Simulation summary

α-rhombohedral B, -0.8% [11-20] uniaxial strain by TASK => hole effective mass m$_h$* harmonically averaged over directions 0.236 mₑ [expt.: unstrained B (β-rhombohedral, R-3m): hole mass = 1.8 m_e]
hexagonal FeN$_3$O$_3$Br [P6$_3$mc] by MGGAC (remark: doubtful) => hole effective mass m$_h$* harmonically averaged over directions 5.005 mₑ
orthorhombic Pb$_2$CaTe$_3$ [Immm], +1% [010] uniaxial strain by BLYP => hole effective mass m$_h$* harmonically averaged over directions 0.179 mₑ
tetragonal VYSe$_4$ [I4$_1$/a] by revTPSS => hole effective mass m$_h$* harmonically averaged over directions 1.154 mₑ
triclinic C$_6$H$_{14}$F$_2$N$_2$O$_{10}$Sn$_2$ [P-1], P = 3 GPa by rVV10 (remark: doubtful) => hole effective mass m$_h$* harmonically averaged over directions 2.406 mₑ
tetragonal GaPb$_2$NaO$_4$ [I-42m] by GGA-PBEsol => hole effective mass m$_h$* harmonically averaged over directions 0.988 mₑ
trigonal Hg$_3$Cd$_5$S$_8$ [P3m1] by GGA-PBEsol (remark: doubtful: the gap is so narrow that the bands may be inverted) => hole effective mass m$_h$* harmonically averaged over directions 0.158 mₑ
tetragonal Ga$_2$TeSe$_4$ [I4/m], +2% [001] uniaxial strain by SCAN+rVV10 => hole effective mass m$_h$* harmonically averaged over directions 1.059 mₑ, ΔE vs. the undeformed cell 2.779 meV atom⁻¹, uniaxial stress (tension positive) 1.637 GPa
monoclinic NbLu$_2$LiO$_6$ [P2$_1$/c], -0.8% (010) biaxial strain by GGA-PBEsol (remark: doubtful) => hole effective mass m$_h$* harmonically averaged over directions 2.744 mₑ
monoclinic Ga$_2$In$_2$SSe$_3$ [Pm], -3.6% equibiaxial strain in (001), other strain components zero by rev-vdW-DF2 => hole effective mass m$_h$* harmonically averaged over directions 0.255 mₑ, ΔE vs. the undeformed cell 22.80 meV atom⁻¹, mean biaxial stress (tension positive) -4.029 GPa
MoWO$_6$, two-dimensional (2D) nanosheet by GGA-PBEsol => hole effective mass m$_h$* harmonically averaged over directions 1.195 mₑ
orthorhombic Ga$_2$AlN$_3$ [Cmc2$_1$], uniaxial [001] strain of -4.5%, laterally clamped by GLLB-SC => hole effective mass m$_h$* harmonically averaged over directions 0.610 mₑ
orthorhombic MoNb$_2$O$_8$ [Cmm2] by GGA-PBEsol => hole effective mass m$_h$* harmonically averaged over directions 2.282 mₑ, median of the optical transition energies 4.881 eV
rhombohedral InScMgSiO$_6$ [R3], at the lattice parameters of MgAlInSiO$_6$ by HSE12s (remark: doubtful) => hole effective mass m$_h$* harmonically averaged over directions 1.691 mₑ
rhombohedral YIrF$_6$ [R-3] by r²SCAN (remark: doubtful: it relaxed to a cell whose proportions differ from the given one's by over 8%) => hole effective mass m$_h$* harmonically averaged over directions 4.274 mₑ, Hill shear modulus 15.89 GPa, polycrystalline Young's modulus (Hill) 38.09 GPa, single-crystal elastic constant C11 33.10 GPa, single-crystal elastic constant C12 3.04 GPa
3R-InCuO$_2$, under +1.12% shear between [0001] and [11-20] by GGA-PBEsol (remark: doubtful) => hole effective mass m$_h$* harmonically averaged over directions 3.090 mₑ
monoclinic C$_7$H$_4$NiO$_2$S$_7$ [C2/c], P = 2 GPa by rVV10 (remark: doubtful: two programs disagree under rVV10) => hole effective mass m$_h$* harmonically averaged over directions 4.222 mₑ
rhombohedral NiCa$_4$O$_6$ [R-3c] by GGA-PBEsol (remark: doubtful) => hole effective mass m$_h$* harmonically averaged over directions 2.817 mₑ
trigonal Cd$_2$Mg$_2$SSe$_3$ [P3m1] by GGA-PBEsol => hole effective mass m$_h$* harmonically averaged over directions 0.385 mₑ, Hill shear modulus 15.27 GPa, polycrystalline Young's modulus (Hill) 41.73 GPa, single-crystal elastic constant C11 74.13 GPa, single-crystal elastic constant C12 44.88 GPa
rhombohedral MoSc$_6$O$_{12}$ [R-3] by mBJ (remark: doubtful) => hole effective mass m$_h$* harmonically averaged over directions 5.834 mₑ
rhombohedral KClF$_6$ [R-3m] by WC (remark: doubtful) => hole effective mass m$_h$* harmonically averaged over directions 5.142 mₑ
Pb2ZrSnO6 [Pmm2], -1% biaxial strain in the (001) plane by GGA-PBEsol => hole effective mass m$_h$* harmonically averaged over directions 0.923 mₑ, ΔE vs. the undeformed cell 2.439 meV atom⁻¹, mean biaxial stress (tension positive) -2.803 GPa
fergusonite NbLuO$_4$, at the lattice parameters of DyNbO$_4$ by r²SCAN => hole effective mass m$_h$* harmonically averaged over directions 1.801 mₑ, Hill shear modulus 58.60 GPa, polycrystalline Young's modulus (Hill) 153.2 GPa, Voigt-Reuss-Hill Poisson ratio ν$_{VRH}$ 0.307, aggregate compressional wave velocity V$_P$ 5.330 km/s
Pb2MgSe3 [Immm] by EV93 => hole effective mass m$_h$* harmonically averaged over directions 0.236 mₑ